Task: estimate the DFT-HSE06 result for an O atom (bonded to 2 Si at 1.61 to 1.62 Å with an angle of 142°; 5.9 Å into the amorphous SiO2 from the interface) in a stack of orthorhombic HfO2(100) on amorphous SiO2 (remark: one small model of the interface).
Answer: intrinsic-atomic-orbital (IAO) charge of O (ground state) -0.92 e

Q: What does DFT-HSE06 give for an O atom (bonded to 2 Si at 1.63 to 1.65 Å with an angle of 135°; 1.7 Å from the defect's centre; 2.9 Å into the amorphous SiO2 from the interface) at a Si dangling bond (backed by three O) (charge 0; spin moment 1 μB; 3.6 Å into the amorphous SiO2 from the interface) in a stack of SiO2 on Si(001) under 1.5% biaxial tension (remark: one small model of the interface)?
A: The intrinsic-atomic-orbital (IAO) charge of O (ground state) is -0.91 e.

Task: estimate the DFT-HSE06 result for an O atom (bonded to 1 Si at 1.62 Å and 3 Hf at 2.19 to 2.79 Å; 1.9 Å into the amorphous HfO2 from the SiO2/HfO2 interface nearest the channel's upper face) in a stack of HfO2/SiO2 on Si(001) (model 2) (remark: one small model of the interface).
Answer: intrinsic-atomic-orbital (IAO) charge of O (ground state) -0.91 e